Computed values

| compound | space group | theory | formation energy [eV/atom] |
|---|---|---|---|
| Na₃LiTi₂Se₆ | No. 12 | r2SCAN meta-GGA | -1.36 |
| NaCa₂Cl₅ | No. 63 | r²SCAN+rVV10 | -2.59 |
| RhO(OH) | Pmn21 | r2SCAN meta-GGA | -1.02 |
| Sc₆P₂TeSe₃ | No. 12 | r2SCAN meta-GGA | -1.74 |
| La₅AgS₈ | No. 82 | r2SCAN meta-GGA | -2.24 |
| NaPdSnO₄ | No. 74 | r2SCAN meta-GGA | -1.35 |
| Mn₄P₃ | No. 12 | r2SCAN meta-GGA | -0.55 |
| SrGa₂Sn₂ | No. 139 | r2SCAN meta-GGA | -0.31 |
| Tl₂Cu₂SeS₃ | No. 5 | r2SCAN meta-GGA | -0.32 |
| RbLiTiCl₆ | No. 149 | r²SCAN+rVV10 | -2.05 |
| Y₃Ru | No. 63 | r2SCAN meta-GGA | -0.27 |
| SrCo₂B₂ | No. 139 | r2SCAN meta-GGA | -0.29 |